Simulation summary

Within r²SCAN, Li5IrZn2 intermetallic [R-3m] is found to have a shear modulus of 16 GPa and a Young's modulus of 43 GPa.
hexagonal FeInO3 was studied in r2SCAN+U, where its shear modulus equals 75 GPa and its Young's modulus equals 198 GPa.
Within r²SCAN, TiVGeC [P63mc] is found to have a shear modulus of 112 GPa and a Young's modulus of 278 GPa.
Within r2SCAN+rVV10, K2SnAs2Se6 [P-3] is found to have a shear modulus of 15 GPa and a Young's modulus of 38 GPa.
the zinc selenide ZnSe was studied in r²SCAN, where its shear modulus equals 30 GPa and its Young's modulus equals 78 GPa. In experiments on ZnSe (F-43m), the shear modulus is 29 GPa (polycrystal, 298 K) and the Young's modulus is 70 GPa.
Within r²SCAN, the calcium palladium silicide Ca3Pd4Si4 [Immm] is found to have a shear modulus of 45 GPa and a Young's modulus of 117 GPa.
Within r²SCAN, FeGaSn [Fddd] is found to have a shear modulus of 42 GPa and a Young's modulus of 106 GPa.
fluoborite (Mg3(BO3)F3) was studied in r²SCAN, where its shear modulus equals 67 GPa and its Young's modulus equals 169 GPa.
Within r²SCAN, Fe2Co2Ge [R-3m] is found to have a shear modulus of 89 GPa and a Young's modulus of 230 GPa.
the magnesium indium gallium oxide MgInGaO4 [Imma] was studied in r²SCAN, where its shear modulus equals 66 GPa and its Young's modulus equals 175 GPa.
CdIn4As4Se [R3m] was studied in r2SCAN+rVV10, where its shear modulus equals 25 GPa and its Young's modulus equals 67 GPa.
Within r2SCAN+U, the silver cobalt fluoride AgCoF5 [C2/c] is found to have a shear modulus of 21 GPa and a Young's modulus of 52 GPa.
Within r²SCAN, the magnesium molybdenum oxide MgMo2O4 [I-4m2] is found to have a shear modulus of 67 GPa and a Young's modulus of 177 GPa.
Li3CuB3O7 [P-1] was studied in r²SCAN, where its shear modulus equals 33 GPa and its Young's modulus equals 84 GPa.
the zirconium tungsten nitride Zr3WN4 [Pm-3m] was studied in r²SCAN, where its shear modulus equals 137 GPa and its Young's modulus equals 354 GPa.
Within r²SCAN, SrCa3O4 [R-3m] is found to have a shear modulus of 74 GPa and a Young's modulus of 182 GPa.
Within r²SCAN, ZrNiAl intermetallic [P-62m] is found to have a shear modulus of 77 GPa and a Young's modulus of 197 GPa.
Within r²SCAN, Li2CaGeO4 [I-42m] is found to have a shear modulus of 51 GPa and a Young's modulus of 130 GPa.
ZnAs2 [P21/c] was studied in r²SCAN, where its shear modulus equals 35 GPa and its Young's modulus equals 87 GPa.
Ag2CuSbS4 [I-42m] was studied in r²SCAN, where its shear modulus equals 18 GPa and its Young's modulus equals 48.5 GPa.
the titanium lead carbide Ti3PbC [Cmcm] was studied in r²SCAN, where its shear modulus equals 77 GPa and its Young's modulus equals 192 GPa.
Within r2SCAN+rVV10, the indium gallium aluminum antimonide InGaAlSb3 [Imm2] is found to have a shear modulus of 29 GPa and a Young's modulus of 73 GPa.
Within r²SCAN, TiNbIr2 intermetallic [P4/mmm] is found to have a shear modulus of 113 GPa and a Young's modulus of 297 GPa.
the titanium chromium germanide Ti4CrGe3 [I4/mcm] was studied in r²SCAN, where its shear modulus equals 86 GPa and its Young's modulus equals 212 GPa.